We ran GGA-PBE on orthorhombic Si$_2$GeN$_4$ (space group Imma) and found that its calculated widest DOS gap near the Fermi level E$_F$ is 1.851 eV and its calculated gap between the highest occupied and lowest unoccupied levels is 1.851 eV.
We ran r²SCAN+rVV10 on the point defect Va$_\text{Se}^{0}$ (site 2 of 3) in monoclinic As$_2$Se$_3$ (space group C2/m) (30-atom host supercell, As-rich regime) (remark: doubtful: it includes the strain energy of another functional's geometry) and found that its formation enthalpy is 0.86 eV.